Computed values

SnNi4 [#166] by PET-OMat-S (machine-learned potential) -> formation energy 0.34 eV per atom
Al6Co5 [#71], +1.6% uniaxial strain along [100] by HSE06 hybrid DFT -> volume 12.1 Å³ per atom
SnPd3 [#194], on the lattice of Ni3Sn by DFT (PBEsol) -> density of states within about 0.2 eV of the Fermi level 0.260 states/eV per atom
GeF2 [#129] by HSE06+BSE -> refractive index at 589 nm with excitons 2.296
NaBrF2 [#166], at 15 GPa by PBE0 -> calculated band gap 2.91 eV
In3Al3P2N3Sb [#25] by HSEsol -> calculated band gap 0.00 eV
GaCuBeSe3 [#9], +0.5% biaxial strain in the (001) plane by r2SCAN meta-GGA (remark: doubtful) -> hole mass (harmonic mean over directions) 0.443 m_e
Ru6TiGe6 [#191] by r2SCAN meta-GGA -> formation energy -0.14 eV per atom
Mg3Cr [#139] by r2SCAN meta-GGA (remark: doubtful: differences from other cells or methods may come from unequal k-meshes, smearings or other settings) -> largest spin moment on one atom 4.223 μB
TlSe-type In0.5Ga0.5Te by r2SCAN meta-GGA (remark: doubtful: the gap is so narrow that the bands may be crossed or inverted) -> calculated smallest direct gap 0.064 eV
Ba2Mg4PdPt [Pm] by DFT (PBEsol) -> formation energy -0.49 eV per atom
Cs3SO4H [#215] by r2SCAN meta-GGA -> bulk modulus 22 GPa